DFT results

| Crystal | Symmetry | Theory | Volume per atom [Å3/atom] |
|---|---|---|---|
| Nb₄P₃N | Pmm2, orthorhombic | r2SCAN+rVV10 | 15 |